Relaxed structures from a DFT study of trisilylamine adsorbed on fluorinated anatase TiO2(101), with 5.2 terminal F and 5.2 bridging F per nm²

They can include metastable forms and reference structures, such as a clean host or a free molecule. Learned potentials proposed many of the starting structures, and made any amorphous part.

A slab (F24H9NO84Si3Ti48), relaxed in r2SCAN+rVV10 with the first 42 atoms held:
169
Lattice="11.3252 0 0 0 10.2475 0 0 0 36" pbc="T T F"
F 3.767 3.546 5.002
F 7.538 3.544 5.002
F 11.314 3.545 5
F 1.879 8.669 5.002
F 5.65 8.667 5.001
F 9.429 8.669 5.001
F 3.764 1.224 6.089
F 7.542 1.224 6.09
F 11.317 1.224 6.089
F 1.877 6.347 6.089
F 5.652 6.347 6.089
F 9.429 6.348 6.089
Ti 3.766 3.128 6.697
Ti 7.542 3.128 6.697
Ti 11.317 3.127 6.695
Ti 1.878 8.25 6.697
Ti 5.652 8.25 6.696
Ti 9.428 8.251 6.696
O 1.878 3.411 6.979
O 5.653 3.412 6.982
O 9.428 3.411 6.98
O 3.765 8.535 6.982
O 7.541 8.535 6.98
O 11.316 8.536 6.98
O 3.765 4.921 7.495
O 7.541 4.921 7.494
O 11.316 4.92 7.494
O 1.878 10.044 7.495
O 5.653 10.044 7.493
O 9.428 10.045 7.494
Ti 3.766 0.142 7.724
Ti 7.541 0.141 7.724
Ti 11.317 0.142 7.724
Ti 1.879 5.265 7.725
Ti 5.654 5.265 7.725
Ti 9.43 5.266 7.725
O 3.767 1.957 8.402
O 7.542 1.957 8.403
O 11.316 1.958 8.403
O 1.879 7.081 8.402
O 5.655 7.081 8.403
O 9.43 7.081 8.403
O 1.878 4.925 9.568
O 5.653 4.925 9.567
O 9.429 4.925 9.567
O 3.766 10.049 9.568
O 7.54 10.048 9.568
O 11.316 10.049 9.568
Ti 3.766 1.676 10.265
Ti 7.542 1.676 10.264
Ti 11.316 1.676 10.265
Ti 1.879 6.8 10.265
Ti 5.654 6.8 10.265
Ti 9.429 6.8 10.265
O 1.879 2.019 10.468
O 5.654 2.018 10.468
O 9.429 2.018 10.469
O 3.766 7.144 10.468
O 7.542 7.144 10.468
O 11.316 7.144 10.468
O 3.766 3.509 11.024
O 7.541 3.509 11.023
O 11.317 3.509 11.025
O 1.879 8.633 11.025
O 5.654 8.633 11.026
O 9.429 8.633 11.026
Ti 1.879 3.855 11.222
Ti 5.654 3.854 11.221
Ti 9.429 3.854 11.222
Ti 3.766 8.979 11.222
Ti 7.541 8.979 11.222
Ti 11.316 8.979 11.222
O 3.766 0.589 11.908
O 7.542 0.589 11.907
O 11.317 0.588 11.908
O 1.878 5.713 11.907
O 5.654 5.713 11.906
O 9.429 5.713 11.907
O 1.88 3.556 13.095
O 5.654 3.555 13.093
O 9.428 3.555 13.094
O 3.766 8.679 13.096
O 7.542 8.679 13.096
O 11.317 8.678 13.097
Ti 3.767 0.286 13.776
Ti 7.542 0.287 13.775
Ti 11.317 0.285 13.775
Ti 1.878 5.411 13.774
Ti 5.654 5.411 13.774
Ti 9.429 5.41 13.774
O 1.879 0.632 13.979
O 5.654 0.634 13.976
O 9.43 0.633 13.977
O 3.766 5.759 13.976
O 7.542 5.759 13.976
O 11.316 5.76 13.977
O 3.766 2.122 14.536
O 7.542 2.121 14.539
O 11.317 2.122 14.532
O 1.878 7.246 14.54
O 5.654 7.245 14.54
O 9.429 7.245 14.54
Ti 1.878 2.458 14.748
Ti 5.654 2.459 14.747
Ti 9.43 2.458 14.748
Ti 3.766 7.583 14.749
Ti 7.541 7.584 14.749
Ti 11.316 7.583 14.751
O 1.875 4.348 15.43
O 5.653 4.345 15.425
O 9.431 4.345 15.427
O 3.769 9.47 15.432
O 7.541 9.473 15.431
O 11.316 9.469 15.434
O 1.874 2.189 16.607
O 5.651 2.19 16.608
O 9.441 2.188 16.608
O 3.764 7.314 16.611
O 7.542 7.317 16.609
O 11.318 7.313 16.614
Ti 1.879 4.033 17.261
Ti 5.656 4.035 17.257
Ti 9.428 4.034 17.259
Ti 3.768 9.157 17.264
Ti 7.543 9.16 17.263
Ti 11.318 9.157 17.266
O 3.767 4.37 17.503
O 7.54 4.373 17.496
O 11.316 4.359 17.523
O 1.88 9.491 17.514
O 5.654 9.489 17.518
O 9.431 9.49 17.518
O 3.768 0.755 18.031
O 7.542 0.755 18.031
O 11.318 0.756 18.039
O 1.877 5.873 18.048
O 5.655 5.882 18.022
O 9.429 5.88 18.022
Ti 1.88 1.035 18.33
Ti 5.653 1.038 18.329
Ti 9.429 1.037 18.331
Ti 3.768 6.157 18.323
Ti 7.54 6.16 18.321
Ti 11.313 6.156 18.328
F 1.908 2.938 18.898
F 5.673 2.943 18.904
F 9.377 2.941 18.901
F 3.763 8.057 18.911
F 7.545 8.062 18.908
F 11.323 8.059 18.912
F 1.888 0.609 20.024
F 5.656 0.619 20.024
F 9.432 0.618 20.027
F 3.803 5.714 20.013
F 7.542 5.731 20.013
F 11.279 5.731 20.026
H 11.292 2.959 20.663
H 3.654 2.89 20.947
H 2.032 6.702 21.731
Si 0.367 3.049 22.09
Si 3.327 3.441 22.288
N 1.721 4.105 22.334
H 0.753 1.684 22.528
H 4.283 4.527 22.608
Si 1.519 5.777 22.772
H 10.523 3.528 22.864
H 0.074 6.034 22.975
H 3.469 2.34 23.272
H 2.257 6.062 24.028

A slab (F24H9NO84Si3Ti48), relaxed in r2SCAN+rVV10 with the first 42 atoms held:
169
Lattice="11.3252 0 0 0 10.2475 0 0 0 36" pbc="T T F"
F 3.767 3.546 5.002
F 7.538 3.544 5.002
F 11.314 3.545 5
F 1.879 8.669 5.002
F 5.65 8.667 5.001
F 9.429 8.669 5.001
F 3.764 1.224 6.089
F 7.542 1.224 6.09
F 11.317 1.224 6.089
F 1.877 6.347 6.089
F 5.652 6.347 6.089
F 9.429 6.348 6.089
Ti 3.766 3.128 6.697
Ti 7.542 3.128 6.697
Ti 11.317 3.127 6.695
Ti 1.878 8.25 6.697
Ti 5.652 8.25 6.696
Ti 9.428 8.251 6.696
O 1.878 3.411 6.979
O 5.653 3.412 6.982
O 9.428 3.411 6.98
O 3.765 8.535 6.982
O 7.541 8.535 6.98
O 11.316 8.536 6.98
O 3.765 4.921 7.495
O 7.541 4.921 7.494
O 11.316 4.92 7.494
O 1.878 10.044 7.495
O 5.653 10.044 7.493
O 9.428 10.045 7.494
Ti 3.766 0.142 7.724
Ti 7.541 0.141 7.724
Ti 11.317 0.142 7.724
Ti 1.879 5.265 7.725
Ti 5.654 5.265 7.725
Ti 9.43 5.266 7.725
O 3.767 1.957 8.402
O 7.542 1.957 8.403
O 11.316 1.958 8.403
O 1.879 7.081 8.402
O 5.655 7.081 8.403
O 9.43 7.081 8.403
O 1.878 4.924 9.568
O 5.653 4.924 9.568
O 9.429 4.924 9.568
O 3.767 10.049 9.567
O 7.54 10.049 9.567
O 11.316 10.049 9.567
Ti 3.766 1.676 10.264
Ti 7.541 1.676 10.264
Ti 11.316 1.677 10.264
Ti 1.879 6.8 10.265
Ti 5.654 6.799 10.265
Ti 9.429 6.8 10.265
O 1.879 2.02 10.468
O 5.654 2.02 10.468
O 9.429 2.02 10.469
O 3.767 7.142 10.468
O 7.542 7.142 10.469
O 11.316 7.142 10.468
O 3.766 3.509 11.026
O 7.541 3.509 11.026
O 11.316 3.509 11.026
O 1.879 8.633 11.023
O 5.654 8.632 11.025
O 9.429 8.633 11.024
Ti 1.879 3.855 11.222
Ti 5.654 3.855 11.223
Ti 9.429 3.855 11.222
Ti 3.767 8.978 11.221
Ti 7.541 8.979 11.221
Ti 11.316 8.978 11.221
O 3.766 0.589 11.906
O 7.541 0.589 11.907
O 11.316 0.589 11.906
O 1.879 5.713 11.907
O 5.655 5.711 11.908
O 9.428 5.712 11.908
O 1.879 3.555 13.095
O 5.654 3.554 13.097
O 9.428 3.555 13.096
O 3.766 8.679 13.093
O 7.542 8.68 13.095
O 11.317 8.678 13.092
Ti 3.766 0.286 13.774
Ti 7.541 0.287 13.774
Ti 11.316 0.287 13.773
Ti 1.879 5.411 13.775
Ti 5.654 5.408 13.776
Ti 9.429 5.41 13.776
O 1.879 0.635 13.976
O 5.654 0.636 13.976
O 9.428 0.635 13.976
O 3.767 5.756 13.977
O 7.542 5.756 13.979
O 11.317 5.757 13.976
O 3.767 2.121 14.541
O 7.541 2.122 14.54
O 11.316 2.121 14.539
O 1.88 7.245 14.539
O 5.654 7.246 14.532
O 9.428 7.245 14.536
Ti 1.879 2.46 14.749
Ti 9.428 2.459 14.749
Ti 3.768 7.582 14.748
Ti 7.541 7.582 14.748
Ti 11.316 7.582 14.747
Ti 5.654 2.459 14.751
O 1.879 4.348 15.431
O 5.653 4.346 15.434
O 9.431 4.346 15.432
O 3.768 9.469 15.427
O 7.537 9.471 15.43
O 11.316 9.469 15.425
O 1.879 2.193 16.609
O 5.656 2.189 16.614
O 9.426 2.19 16.61
O 3.777 7.312 16.607
O 7.537 7.312 16.607
O 11.314 7.314 16.608
Ti 1.879 4.036 17.263
Ti 5.654 4.033 17.266
Ti 9.43 4.033 17.264
Ti 3.764 9.158 17.259
Ti 7.541 9.156 17.261
Ti 11.317 9.159 17.257
O 3.767 4.366 17.518
O 7.542 4.367 17.515
O 11.316 4.365 17.518
O 1.877 9.496 17.497
O 5.652 9.483 17.523
O 9.429 9.493 17.503
O 7.539 0.75 18.047
O 3.766 0.756 18.022
O 11.317 0.758 18.022
O 1.879 5.879 18.03
O 5.655 5.879 18.039
O 9.43 5.879 18.031
Ti 1.877 1.036 18.322
Ti 5.651 1.033 18.327
Ti 9.43 1.033 18.323
Ti 3.767 6.16 18.331
Ti 7.543 6.158 18.33
Ti 11.316 6.161 18.329
F 1.88 2.937 18.908
F 5.657 2.936 18.912
F 9.426 2.933 18.91
F 0.007 8.067 18.903
F 3.713 8.064 18.9
F 7.567 8.061 18.899
F 1.879 0.604 20.013
F 5.618 0.61 20.025
F 9.464 0.59 20.013
F 3.767 5.742 20.026
F 7.55 5.731 20.024
F 11.319 5.742 20.024
H 5.614 8.087 20.663
H 9.318 8.007 20.938
H 7.7 1.559 21.748
Si 6.028 8.154 22.089
Si 8.99 8.547 22.283
N 7.383 9.209 22.336
H 6.42 6.785 22.504
H 9.944 9.635 22.609
Si 7.179 0.631 22.781
H 4.866 8.621 22.88
H 5.733 0.887 22.975
H 9.137 7.44 23.259
H 7.908 0.91 24.044

A slab (F24H9NO84Si3Ti48), relaxed in r2SCAN+rVV10 with the first 42 atoms held:
169
Lattice="11.3252 0 0 0 10.2475 0 0 0 36" pbc="T T F"
F 3.767 3.546 5.002
F 7.538 3.544 5.002
F 11.314 3.545 5
F 1.879 8.669 5.002
F 5.65 8.667 5.001
F 9.429 8.669 5.001
F 3.764 1.224 6.089
F 7.542 1.224 6.09
F 11.317 1.224 6.089
F 1.877 6.347 6.089
F 5.652 6.347 6.089
F 9.429 6.348 6.089
Ti 3.766 3.128 6.697
Ti 7.542 3.128 6.697
Ti 11.317 3.127 6.695
Ti 1.878 8.25 6.697
Ti 5.652 8.25 6.696
Ti 9.428 8.251 6.696
O 1.878 3.411 6.979
O 5.653 3.412 6.982
O 9.428 3.411 6.98
O 3.765 8.535 6.982
O 7.541 8.535 6.98
O 11.316 8.536 6.98
O 3.765 4.921 7.495
O 7.541 4.921 7.494
O 11.316 4.92 7.494
O 1.878 10.044 7.495
O 5.653 10.044 7.493
O 9.428 10.045 7.494
Ti 3.766 0.142 7.724
Ti 7.541 0.141 7.724
Ti 11.317 0.142 7.724
Ti 1.879 5.265 7.725
Ti 5.654 5.265 7.725
Ti 9.43 5.266 7.725
O 3.767 1.957 8.402
O 7.542 1.957 8.403
O 11.316 1.958 8.403
O 1.879 7.081 8.402
O 5.655 7.081 8.403
O 9.43 7.081 8.403
O 1.878 4.925 9.567
O 5.653 4.925 9.568
O 9.429 4.925 9.567
O 3.766 10.048 9.568
O 7.54 10.048 9.568
O 11.316 10.048 9.567
Ti 3.766 1.675 10.265
Ti 7.541 1.676 10.264
Ti 11.316 1.676 10.264
Ti 1.879 6.8 10.265
Ti 5.654 6.8 10.265
Ti 9.429 6.8 10.265
O 1.879 2.019 10.468
O 5.653 2.018 10.469
O 9.429 2.018 10.469
O 3.766 7.144 10.467
O 7.541 7.143 10.468
O 11.317 7.143 10.468
O 3.766 3.508 11.024
O 7.541 3.508 11.023
O 11.316 3.508 11.024
O 1.879 8.632 11.026
O 5.654 8.632 11.027
O 9.429 8.632 11.026
Ti 1.879 3.854 11.221
Ti 5.653 3.854 11.221
Ti 9.429 3.854 11.221
Ti 3.766 8.978 11.222
Ti 7.541 8.979 11.222
Ti 11.316 8.979 11.222
O 3.766 0.587 11.908
O 7.541 0.588 11.907
O 11.317 0.588 11.907
O 1.88 5.713 11.906
O 5.653 5.712 11.906
O 9.429 5.712 11.906
O 1.877 3.556 13.094
O 5.654 3.555 13.094
O 9.427 3.555 13.093
O 3.766 8.678 13.097
O 7.541 8.678 13.096
O 11.316 8.678 13.095
Ti 3.766 0.284 13.776
Ti 7.541 0.286 13.775
Ti 11.316 0.285 13.775
Ti 1.879 5.41 13.774
Ti 5.654 5.41 13.774
Ti 9.429 5.41 13.774
O 1.878 0.631 13.979
O 5.653 0.632 13.978
O 9.428 0.634 13.976
O 3.767 5.759 13.977
O 7.541 5.759 13.976
O 11.317 5.759 13.975
O 3.765 2.121 14.531
O 7.54 2.121 14.54
O 11.317 2.121 14.535
O 1.879 7.245 14.541
O 5.654 7.245 14.54
O 9.429 7.245 14.54
Ti 1.879 2.457 14.747
Ti 5.652 2.458 14.748
Ti 9.429 2.458 14.746
Ti 7.541 7.583 14.749
Ti 11.317 7.582 14.749
Ti 3.767 7.582 14.752
O 1.882 4.346 15.429
O 5.652 4.346 15.428
O 9.432 4.346 15.425
O 3.767 9.469 15.435
O 7.542 9.471 15.431
O 11.315 9.47 15.432
O 1.883 2.187 16.605
O 5.64 2.189 16.608
O 9.432 2.192 16.607
O 3.767 7.312 16.615
O 7.54 7.315 16.61
O 11.316 7.313 16.61
Ti 1.879 4.034 17.26
Ti 5.656 4.033 17.259
Ti 9.428 4.035 17.257
Ti 3.767 9.154 17.267
Ti 7.542 9.158 17.262
Ti 11.315 9.155 17.263
O 3.769 4.358 17.524
O 7.543 4.379 17.492
O 11.316 4.365 17.509
O 1.879 9.489 17.515
O 5.653 9.49 17.516
O 9.429 9.487 17.518
O 3.766 0.753 18.046
O 7.542 0.754 18.026
O 11.314 0.757 18.024
O 1.88 5.876 18.032
O 5.652 5.877 18.039
O 9.43 5.881 18.03
Ti 1.877 1.035 18.324
Ti 5.655 1.035 18.332
Ti 9.43 1.038 18.327
Ti 3.768 6.153 18.333
Ti 7.543 6.159 18.325
Ti 11.316 6.155 18.327
F 1.865 2.939 18.895
F 5.721 2.939 18.9
F 9.399 2.942 18.902
F 3.764 8.057 18.914
F 7.539 8.061 18.909
F 11.32 8.057 18.91
F 1.849 0.614 20.021
F 5.669 0.609 20.027
F 9.431 0.618 20.022
F 3.756 5.729 20.03
F 7.547 5.728 20.017
F 11.304 5.72 20.018
H 3.853 2.76 20.616
H 0.078 2.879 20.823
Si 3.498 2.723 22.057
H 1.497 6.268 22.135
Si 0.496 3.023 22.241
H 3.225 1.311 22.418
N 2.095 3.684 22.398
H 4.656 3.234 22.826
H 0.421 1.683 22.874
H 10.881 3.959 22.907
Si 2.25 5.316 22.985
H 3.685 5.682 22.982
H 1.718 5.42 24.368

A slab (F24H9NO84Si3Ti48), relaxed in r2SCAN+rVV10 with the first 42 atoms held:
169
Lattice="11.3252 0 0 0 10.2475 0 0 0 36" pbc="T T F"
F 3.767 3.546 5.002
F 7.538 3.544 5.002
F 11.314 3.545 5
F 1.879 8.669 5.002
F 5.65 8.667 5.001
F 9.429 8.669 5.001
F 3.764 1.224 6.089
F 7.542 1.224 6.09
F 11.317 1.224 6.089
F 1.877 6.347 6.089
F 5.652 6.347 6.089
F 9.429 6.348 6.089
Ti 3.766 3.128 6.697
Ti 7.542 3.128 6.697
Ti 11.317 3.127 6.695
Ti 1.878 8.25 6.697
Ti 5.652 8.25 6.696
Ti 9.428 8.251 6.696
O 1.878 3.411 6.979
O 5.653 3.412 6.982
O 9.428 3.411 6.98
O 3.765 8.535 6.982
O 7.541 8.535 6.98
O 11.316 8.536 6.98
O 3.765 4.921 7.495
O 7.541 4.921 7.494
O 11.316 4.92 7.494
O 1.878 10.044 7.495
O 5.653 10.044 7.493
O 9.428 10.045 7.494
Ti 3.766 0.142 7.724
Ti 7.541 0.141 7.724
Ti 11.317 0.142 7.724
Ti 1.879 5.265 7.725
Ti 5.654 5.265 7.725
Ti 9.43 5.266 7.725
O 3.767 1.957 8.402
O 7.542 1.957 8.403
O 11.316 1.958 8.403
O 1.879 7.081 8.402
O 5.655 7.081 8.403
O 9.43 7.081 8.403
O 1.878 4.925 9.567
O 5.654 4.925 9.568
O 9.429 4.925 9.567
O 3.766 10.049 9.568
O 7.54 10.048 9.568
O 11.316 10.049 9.567
Ti 3.767 1.676 10.265
Ti 7.541 1.675 10.264
Ti 11.316 1.676 10.265
Ti 1.879 6.8 10.265
Ti 5.654 6.8 10.265
Ti 9.429 6.8 10.265
O 1.879 2.019 10.468
O 5.654 2.019 10.468
O 9.429 2.019 10.469
O 3.766 7.144 10.468
O 7.541 7.143 10.468
O 11.317 7.144 10.468
O 3.766 3.509 11.023
O 7.541 3.509 11.024
O 11.316 3.509 11.024
O 1.879 8.633 11.025
O 5.654 8.632 11.026
O 9.429 8.633 11.026
Ti 1.879 3.854 11.221
Ti 5.654 3.854 11.222
Ti 9.429 3.855 11.221
Ti 3.766 8.979 11.222
Ti 7.541 8.979 11.222
Ti 11.316 8.979 11.222
O 3.767 0.589 11.907
O 7.541 0.588 11.908
O 11.316 0.588 11.907
O 1.879 5.713 11.906
O 5.654 5.713 11.907
O 9.428 5.713 11.907
O 1.88 3.555 13.093
O 5.653 3.555 13.094
O 9.43 3.556 13.094
O 3.766 8.679 13.096
O 7.542 8.678 13.097
O 11.316 8.678 13.095
Ti 3.766 0.286 13.775
Ti 7.542 0.285 13.775
Ti 11.317 0.286 13.775
Ti 1.879 5.411 13.774
Ti 5.654 5.41 13.774
Ti 9.429 5.411 13.774
O 1.879 0.634 13.977
O 5.654 0.633 13.978
O 9.429 0.632 13.978
O 3.766 5.758 13.977
O 7.541 5.759 13.977
O 11.316 5.759 13.976
O 3.767 2.121 14.54
O 7.542 2.122 14.533
O 11.316 2.122 14.535
O 1.879 7.245 14.539
O 5.654 7.245 14.54
O 9.428 7.245 14.541
Ti 1.878 2.459 14.748
Ti 5.655 2.458 14.748
Ti 9.428 2.458 14.747
Ti 3.766 7.583 14.75
Ti 11.316 7.583 14.749
Ti 7.541 7.583 14.751
O 1.876 4.347 15.427
O 5.655 4.346 15.428
O 9.426 4.346 15.429
O 3.765 9.471 15.431
O 7.541 9.47 15.433
O 11.318 9.471 15.431
O 1.875 2.192 16.608
O 5.665 2.19 16.608
O 9.427 2.187 16.606
O 3.768 7.315 16.61
O 7.54 7.313 16.614
O 11.318 7.314 16.61
Ti 1.88 4.036 17.259
Ti 5.652 4.034 17.26
Ti 9.428 4.035 17.261
Ti 3.766 9.159 17.262
Ti 7.54 9.156 17.265
Ti 11.318 9.157 17.263
O 3.766 4.38 17.494
O 7.538 4.361 17.52
O 11.317 4.363 17.513
O 1.878 9.488 17.518
O 5.654 9.49 17.516
O 9.429 9.491 17.513
O 3.765 0.755 18.026
O 7.54 0.754 18.042
O 11.319 0.757 18.027
O 1.877 5.881 18.031
O 5.656 5.878 18.041
O 9.429 5.877 18.027
Ti 1.878 1.038 18.329
Ti 5.652 1.036 18.331
Ti 9.43 1.037 18.32
Ti 3.765 6.16 18.326
Ti 7.54 6.156 18.331
Ti 11.316 6.157 18.326
F 1.915 2.942 18.902
F 5.596 2.939 18.901
F 9.429 2.94 18.897
F 3.768 8.062 18.91
F 7.542 8.06 18.912
F 11.312 8.059 18.909
F 1.88 0.618 20.024
F 5.641 0.608 20.025
F 9.449 0.616 20.018
F 3.762 5.728 20.018
F 7.562 5.733 20.027
F 11.32 5.726 20.019
H 7.432 2.772 20.689
H 11.272 2.832 20.791
Si 7.838 2.656 22.114
Si 10.862 2.855 22.219
H 8.058 1.221 22.412
N 9.287 3.549 22.443
H 10.144 6.06 22.408
H 10.892 1.461 22.723
H 6.732 3.184 22.948
H 7.811 5.664 22.926
H 0.511 3.692 22.963
Si 9.193 5.159 23.102
H 9.53 5.16 24.549

A slab (F24H9NO84Si3Ti48), relaxed in r2SCAN+rVV10 with the first 42 atoms held:
169
Lattice="11.3252 0 0 0 10.2475 0 0 0 36" pbc="T T F"
F 3.767 3.546 5.002
F 7.538 3.544 5.002
F 11.314 3.545 5
F 1.879 8.669 5.002
F 5.65 8.667 5.001
F 9.429 8.669 5.001
F 3.764 1.224 6.089
F 7.542 1.224 6.09
F 11.317 1.224 6.089
F 1.877 6.347 6.089
F 5.652 6.347 6.089
F 9.429 6.348 6.089
Ti 3.766 3.128 6.697
Ti 7.542 3.128 6.697
Ti 11.317 3.127 6.695
Ti 1.878 8.25 6.697
Ti 5.652 8.25 6.696
Ti 9.428 8.251 6.696
O 1.878 3.411 6.979
O 5.653 3.412 6.982
O 9.428 3.411 6.98
O 3.765 8.535 6.982
O 7.541 8.535 6.98
O 11.316 8.536 6.98
O 3.765 4.921 7.495
O 7.541 4.921 7.494
O 11.316 4.92 7.494
O 1.878 10.044 7.495
O 5.653 10.044 7.493
O 9.428 10.045 7.494
Ti 3.766 0.142 7.724
Ti 7.541 0.141 7.724
Ti 11.317 0.142 7.724
Ti 1.879 5.265 7.725
Ti 5.654 5.265 7.725
Ti 9.43 5.266 7.725
O 3.767 1.957 8.402
O 7.542 1.957 8.403
O 11.316 1.958 8.403
O 1.879 7.081 8.402
O 5.655 7.081 8.403
O 9.43 7.081 8.403
O 1.878 4.918 9.572
O 5.654 4.92 9.574
O 9.429 4.921 9.575
O 3.769 10.05 9.576
O 7.541 10.046 9.576
O 11.313 10.048 9.577
Ti 3.772 1.686 10.269
Ti 7.544 1.671 10.267
Ti 11.308 1.674 10.267
Ti 1.876 6.81 10.261
Ti 5.659 6.799 10.267
Ti 9.427 6.796 10.268
O 1.877 2.026 10.456
O 5.655 2.023 10.461
O 9.429 2.021 10.465
O 7.542 7.15 10.462
O 11.316 7.148 10.466
O 3.767 7.151 10.465
O 1.878 8.627 11.046
O 3.766 3.503 11.052
O 7.542 3.499 11.06
O 11.315 3.501 11.056
O 5.654 8.627 11.054
O 9.43 8.626 11.055
Ti 1.874 3.845 11.183
Ti 5.66 3.857 11.208
Ti 9.427 3.859 11.216
Ti 3.769 8.988 11.182
Ti 7.544 8.983 11.214
Ti 11.312 8.983 11.21
O 0 0.594 11.926
O 3.758 0.601 11.924
O 7.541 0.589 11.922
O 1.875 5.705 11.902
O 5.666 5.707 11.913
O 9.421 5.707 11.918
O 1.879 3.528 13.125
O 5.644 3.538 13.12
O 9.44 3.541 13.126
O 3.759 8.685 13.1
O 7.547 8.673 13.118
O 11.319 8.676 13.118
Ti 1.87 5.438 13.74
Ti 3.77 0.306 13.779
Ti 7.546 0.278 13.781
Ti 11.309 0.277 13.782
Ti 5.666 5.393 13.772
Ti 9.426 5.392 13.781
O 3.767 5.762 13.946
O 5.65 0.647 13.982
O 9.434 0.644 13.985
O 1.877 0.653 14.007
O 7.544 5.749 13.982
O 11.314 5.765 13.957
O 0.002 2.104 14.645
O 3.755 2.106 14.643
O 7.543 2.11 14.596
O 1.881 7.229 14.574
O 5.657 7.235 14.551
O 9.426 7.23 14.585
Ti 3.778 7.588 14.629
Ti 1.871 2.48 14.696
Ti 5.663 2.464 14.735
Ti 9.428 2.464 14.75
Ti 7.543 7.579 14.73
Ti 11.305 7.58 14.721
O 1.859 4.376 15.427
O 3.772 9.444 15.45
O 9.445 4.347 15.469
O 5.655 4.351 15.459
O 7.535 9.455 15.457
O 11.312 9.452 15.455
O 3.819 7.249 16.595
O 11.293 7.277 16.647
O 5.674 2.187 16.662
O 9.416 2.185 16.666
O 7.521 7.279 16.657
O 1.871 2.283 16.853
Ti 1.86 4.148 17.194
Ti 5.676 4.006 17.266
Ti 9.421 4.008 17.281
Ti 7.545 9.084 17.261
Ti 11.256 9.089 17.256
Ti 3.815 9.159 17.253
O 3.767 4.395 17.485
O 7.539 4.376 17.529
O 1.876 9.406 17.53
O 5.665 9.446 17.541
O 9.408 9.462 17.524
O 11.32 4.373 17.562
O 3.774 0.691 17.992
O 11.3 0.698 18.046
O 7.533 0.722 18.097
O 1.891 5.927 18.063
O 9.428 5.858 18.138
Ti 3.79 6.235 18.09
Ti 1.849 0.919 18.173
O 5.638 5.843 18.189
Ti 5.682 1.029 18.311
Ti 9.41 1.03 18.329
Ti 11.285 6.177 18.345
Ti 7.543 6.153 18.387
F 5.62 2.932 18.951
F 9.41 2.923 18.959
F 3.778 7.965 18.958
F 7.546 8.032 18.974
F 11.279 8.051 18.967
F 2.03 3.521 19.368
F 1.92 1.065 19.942
F 5.563 0.644 20.032
F 9.462 0.62 20.042
F 0.085 5.73 20.066
F 7.548 5.698 20.09
F 3.562 5.343 20.18
Si 2.894 3.94 20.686
H 11.16 2.95 20.837
H 3.996 2.999 20.811
N 1.871 4.203 21.969
Si 0.269 3.473 22.142
H 3.854 0.67 22.24
H 10.69 4.525 22.656
H 3.344 0.798 22.765
H 0.359 2.38 23.137
H 1.713 6.634 23.052
Si 2.358 5.316 23.237
H 3.833 5.453 23.157
H 1.96 4.735 24.539
